First-principles data

Calculations on I/Cu(111) with 13.7 I atoms nm⁻² adsorbed on the originally clean surface (simulation cell with a 0.66 nm² cross-section parallel to the surface) with r2SCAN+rVV10 (remark: a rebuilt layer, which a real surface needn't reach; r2SCAN+rVV10's magnetism here may be an artefact) yield a mean Bader charge of added I bonded to 2 Cu of -0.32 e and a mean I-Cu bond distance for added I coordinated to 2 Cu of 2.525 Å. Calculations on the initially bare GaAs(110) surface at HF coverage of 6.7 nm⁻² (simulation cell with a 1.35 nm² cross-section parallel to the surface) with r2SCAN+rVV10 yield a mean Bader charge of added F bonded to 1 Ga of -0.75 e and a mean F-Ga bond distance for added F coordinated to 1 Ga of 1.786 Å.